Computed values

Formula, Space group, System, Functional, Remark, Result
Cs6ZnSnS6, "Cm, No. 8", -1.2% isotropic strain within the (100) plane, DFT-PBEsol, -, "energy relative to the unstrained cell 0.966 meV/atom; mean in-plane stress, positive in tension -0.328 GPa"
BiYO2Te, "I4mm, No. 107", +2.4% uniaxial deformation along [100], PBE+D3(BJ), doubtful, mean electronic relative permittivity 11.55
PtNiSi2, "Pmc21, No. 26", at p = 15 GPa, DFT-r2SCAN, without LO-TO splitting, highest zone-center phonon 447 cm⁻¹
magnesium metastannate, "R32, No. 155", -, MACE-MPA-0+D3(BJ) (machine-learned potential), -, volume 11.4 Å³ per atom
TaPtSi2, "P4/mmm, No. 123", -, AM05, -, density of states within about 0.2 eV of the Fermi level 0.493 states/eV per atom; mean Fermi velocity 5.484 10⁵ m/s
VMoN2, P-3m1, -, DFT-PBEsol, -, volume 9.1 Å³ per atom
Nb2MnFe, P4/mmm, on the lattice of V2MnFe, DFT-PBEsol, -, magnetic moment 0.11 μB per atom
SnSiSe4, "P-3m1, No. 164", -, MACE-MPA-0 (machine-learned potential), -, formation energy 0.26 eV per atom